Computed values

F on O's site next to Sr on La's site in rhombohedral LaAlO3 (R-3c) (in its lowest form at each charge) was studied in HSE (remark: rough, as the host's stress is far from linear; depends on the cell's size; it may have changed its form; not checked against measurements), where its formation energy at +1% strain under [100] uniaxial stress relative to the unstrained crystal, charge state 0, energetically most favourable orientation equals 109 meV.